With r2SCAN+rVV10 with HSE06 band edges, we obtain for BaF2 (111)/LuNbO4 (010) a band offset VBM(BaF2) − VBM(LuNbO4) of -1.77 eV and a band offset CBM(BaF2) − CBM(LuNbO4) of 1.86 eV.
Calculations on MgF2 (110)/KMgF3 (100) with r2SCAN+rVV10 with HSE06 band edges yield a band offset VBM(MgF2) − VBM(KMgF3) of -0.288 eV and a band offset CBM(MgF2) − CBM(KMgF3) of -0.454 eV.
With r2SCAN+rVV10 with HSE06 band edges, we obtain for Fm-3m NaCl(100) on P-4m2 HgCdTe2(100) [zincblende (110)] a band offset VBM(NaCl) − VBM(HgCdTe2) of -2.24 eV and a band offset CBM(NaCl) − CBM(HgCdTe2) of 4.01 eV.
Calculations on InAs (111)A/ZnGeO3 (0001) with r2SCAN+rVV10 with HSE06 band edges yield a band offset VBM(InAs) − VBM(ZnGeO3) of 3.34 eV and a band offset CBM(InAs) − CBM(ZnGeO3) of -0.832 eV.
With r2SCAN+rVV10 with HSE06 band edges, we obtain for BaS (100)/Rb2ZnCl4 (001) a band offset VBM(BaS) − VBM(Rb2ZnCl4) of 2.65 eV and a band offset CBM(BaS) − CBM(Rb2ZnCl4) of -0.245 eV.
With r2SCAN+rVV10 with HSE06 band edges, we obtain for hexagonal CdS (11-20)/CuAlS2 (110) a band offset VBM(CdS) − VBM(CuAlS2) of -0.833 eV and a band offset CBM(CdS) − CBM(CuAlS2) of -1.78 eV.
With r2SCAN+rVV10 with HSE06 band edges, we obtain for Fm-3m AgCl(100) on F-43m ZnSe(110) a band offset VBM(AgCl) − VBM(ZnSe) of -0.766 eV and a band offset CBM(AgCl) − CBM(ZnSe) of -0.748 eV.
Calculations on Fd-3m MgAl2O4(100) on Cmcm Sr3Sn2O7(100) with r2SCAN+rVV10 with HSE06 band edges yield a band offset VBM(MgAl2O4) − VBM(Sr3Sn2O7) of -0.828 eV and a band offset CBM(MgAl2O4) − CBM(Sr3Sn2O7) of 2.31 eV.
Calculations on cubic CdS (100)/cubic SrZrO3 (100), coincidence cell 2 with r2SCAN+rVV10 with HSE06 band edges yield a band offset VBM(CdS) − VBM(SrZrO3) of -0.0598 eV and a band offset CBM(CdS) − CBM(SrZrO3) of -2.80 eV.
Calculations on InP (100)/PbZrO3 (001) with r2SCAN+rVV10 with HSE06 band edges yield a band offset VBM(InP) − VBM(PbZrO3) of 1.08 eV and a band offset CBM(InP) − CBM(PbZrO3) of -1.07 eV.
With r2SCAN+rVV10 with HSE06 band edges, we obtain for ZnGa2O4 (100)/Si (100) a band offset VBM(ZnGa2O4) − VBM(Si) of -3.35 eV and a band offset CBM(ZnGa2O4) − CBM(Si) of -0.0455 eV.
Calculations on F-43m GaAs(100) on Amm2 BaTiO3(100), fit 2 with r2SCAN+rVV10 with HSE06 band edges yield a band offset VBM(GaAs) − VBM(BaTiO3) of 2.79 eV and a band offset CBM(GaAs) − CBM(BaTiO3) of 0.584 eV.
With r2SCAN+rVV10 with HSE06 band edges, we obtain for ZnWO4 (110)/trigonal GeO2 (10-11) a band offset VBM(ZnWO4) − VBM(GeO2) of 1.06 eV and a band offset CBM(ZnWO4) − CBM(GeO2) of -0.0242 eV.
With r2SCAN+rVV10 with HSE06 band edges, we obtain for NaCl (100)/trigonal Pr2O3 (0001) (remark: 4f levels left out) a band offset VBM(NaCl) − VBM(Pr2O3) of -1.46 eV and a band offset CBM(NaCl) − CBM(Pr2O3) of 0.0303 eV.
Calculations on KCl (110)/TlCl (110) with r2SCAN+rVV10 with HSE06 band edges yield a band offset VBM(KCl) − VBM(TlCl) of -1.62 eV and a band offset CBM(KCl) − CBM(TlCl) of 2.71 eV.
With r2SCAN+rVV10 with HSE06 band edges, we obtain for MgF2 (110)/KCl (110), coincidence cell 4 a band offset VBM(MgF2) − VBM(KCl) of -1.90 eV and a band offset CBM(MgF2) − CBM(KCl) of 1.14 eV.